(101)-oriented AgVN$_2$ surface (I-42d, no. 122) | r²SCAN | valence band maximum below the vacuum level 5.42 eV
(100)-oriented Pb$_3$TeO$_6$ surface (C2/c, no. 15) | r2SCAN+rVV10 | valence band maximum below the vacuum level 5.34 eV
potassium tellurate(IV) (P-3, no. 147), (0001) surface plane | r²SCAN | valence band maximum below the vacuum level 4.23 eV
Hf2(CN2)N2 (P-3m1), (01-11) surface | r²SCAN | valence band maximum below the vacuum level 5.74 eV
(010)-oriented CsYHgTe$_3$ surface (Cmcm, no. 63) | r2SCAN+rVV10 | valence band maximum below the vacuum level 2.92 eV
(001)-oriented CsYS$_4$ surface (P4/nbm, no. 125) | r2SCAN+rVV10 | valence band maximum below the vacuum level 0.96 eV
(10-11)-oriented TiNb$_3$O$_6$ surface (R-3, no. 148) | r2SCAN+U | valence band maximum below the vacuum level 4.61 eV
(110)-oriented Ca$_2$InAsN$_4$ surface (Pmn2$_1$, no. 31) | r²SCAN | valence band maximum below the vacuum level 3.40 eV
(001)-oriented AgTa$_2$F$_{12}$ surface (P-1, no. 2) | r2SCAN+D4 | valence band maximum below the vacuum level 9.48 eV
ErPdP (Pnma), (210) surface | r²SCAN (remark: 4f levels left out) | valence band maximum below the vacuum level 3.81 eV
(001)-oriented Tl$_2$ThTe$_3$ surface (C2/m, no. 12) | r²SCAN | valence band maximum below the vacuum level 4.41 eV
(10-2)-oriented MgMnB$_2$O$_5$ surface (P-1, no. 2) | r²SCAN | valence band maximum below the vacuum level 4.82 eV
(100)-oriented BaHo$_2$Te$_4$ surface (Pnma, no. 62) | r2SCAN+rVV10 (remark: 4f levels left out) | valence band maximum below the vacuum level 4.50 eV
AgIn4GaSe8 (P-42m), (001) surface | r2SCAN+rVV10 | valence band maximum below the vacuum level 5.66 eV
(0001)-oriented InGeTe surface (R-3m, no. 166) | r2SCAN+rVV10 | valence band maximum below the vacuum level 5.35 eV
(0001)-oriented InGaSeS surface (P-3m1, no. 164) | r2SCAN+rVV10 | valence band maximum below the vacuum level 5.81 eV
(100)-oriented LaZn$_3$As$_3$ surface (Pnma, no. 62) | r2SCAN+rVV10 | valence band maximum below the vacuum level 4.60 eV
GeSiS4 (I-4), (100) surface | r²SCAN | valence band maximum below the vacuum level 6.31 eV
(210)-oriented BiCuS surface (Pnma, no. 62) | r²SCAN | valence band maximum below the vacuum level 4.37 eV
HfVO4 (P2/c), (010) surface | r²SCAN | valence band maximum below the vacuum level 5.76 eV
(20-1)-oriented CsBi$_5$S$_8$ surface (C2/m, no. 12) | r²SCAN | valence band maximum below the vacuum level 4.59 eV
RbCu2I3 (Pnma), (100) surface | r²SCAN | valence band maximum below the vacuum level 4.56 eV
(101)-oriented Zn$_2$SnS$_4$ surface (I-42m, no. 121) | r²SCAN | valence band maximum below the vacuum level 6.60 eV
(100)-oriented OsAsSe surface (P2$_1$/c, no. 14) | r²SCAN | valence band maximum below the vacuum level 5.20 eV